Calculated properties

We ran r2SCAN meta-GGA on K<sub>2</sub>GeCl<sub>4</sub>F<sub>2</sub> in No. 12 and found that its electron effective mass is 0.79 m0.
When CsMn(CO3)2 in P-1 is calculated with r2SCAN+U, the hole effective mass at 19° from the normal to the ac plane is 6.1 m0 and the m<sub>h</sub> at 13° to [100] is 17 m0.